Task: estimate the SevenNet-0 (machine-learned potential) result for YGa2 (space group P6/mmm).
Answer: K_0 76 GPa

Task: estimate the HSE06 result for palladium-site cobalt (next to 2 Au and 10 Pd) in Pd₇Au (space group Fm3̄m) (1 in every 28 substituted).
Answer: electronic density of states near the Fermi level (within about 0.4 eV) 0.564 states/eV per atom, spin polarization near the Fermi level -67.72 %, total spin magnetic moment of the cell 13.27 Bohr magnetons and largest atomic spin magnetic moment 2.588 Bohr magnetons

Q: What does optB86b-vdW give for molybdenum-site niobium in Ti₃MoRuCo (space group P4mm) (1 in every 4 substituted)?
A: The electronic density of states near the Fermi level (within about 0.4 eV) is 0.839 states/eV per atom.

Q: What does PBEsol give for the (11-20) surface of Cr3N (space group P6322) (11.5 Å film)?
A: The surface energy is 3.28 J/m2.

Task: estimate the LDA result for a (110)-oriented surface of ZrPdNiSn (space group F4̄3m) (4.5 Å thick).
Answer: work function 4.37 eV

Task: estimate the r²SCAN result for sulfur-site selenium in a sheet of InBiS (1 in every 12 substituted).
Answer: computed widest DOS gap near the Fermi level E_F 1.621 eV and computed electronic gap between occupied and empty levels 1.621 eV

Task: estimate the LDA result for selenium-site bismuth (next to 3 Zr) in HfZrS₂Se₂ (space group P2/m) (1 in every 8 substituted) (remark: doubtful).
Answer: total spin magnetic moment of the cell 0.002 Bohr magnetons and largest atomic spin magnetic moment 0.000 Bohr magnetons

Task: estimate the HSE06 result for a (112̄0)-oriented surface of YSiO (space group R3̄m) (5.6 Å thick).
Answer: conduction band minimum below the vacuum level 3.36 eV

Q: What does SevenNet-l3i5+D3(BJ) (machine-learned potential) give for Cl substituting for N in InN (space group F-43m) (1 in 16)?
A: The substitutional energy is -0.56 eV.

Task: estimate the r²SCAN result for a neutral vacancy on the tin sublattice (site 2 of 4) in AuCu₅Sn₄ (space group P1) (supercell size: 30 atoms, reference: pure elements).
Answer: formation energy -0.26 eV

Task: estimate the HSE06 result for a (100)-oriented surface of Cd₅SSe₄ (space group I4̄m2) (4.3 Å thick).
Answer: computed E_g (direct) 2.758 eV

Q: What does SevenNet-l3i5 (machine-learned potential) give for BaSr₄La (space group Amm2)?
A: The cell volume per atom is 51.9 Å³/atom.

Task: estimate the r²SCAN result for a neutral hydrogen interstitial defect in Ca₈PdAu₅ (space group I4̄) (supercell size: 28 atoms, reference: pure elements).
Answer: formation energy -0.30 eV

Task: estimate the PBEsol result for boron-site fluorine in AlB2-type YB₂ (1 in every 36 substituted).
Answer: substitutional energy -1.10 eV

Task: estimate the PBEsol result for nickel-site palladium (site 2 of 4) in IrCo₅Ni₄ (space group P3m1) (8.33% Pd doping).
Answer: length of lattice vector a 2.528 Å, cell parameter along the c axis 20.06 Å, mean distance between the dopant and its 12 nearest neighbours 2.575 Å and change in cell volume per atom 1.278 %

Task: estimate the BLYP result for Y₄AuCu₂Zn (space group R3̄m) (remark: doubtful: it includes the strain energy of another functional's geometry).
Answer: E_f -0.47 eV per atom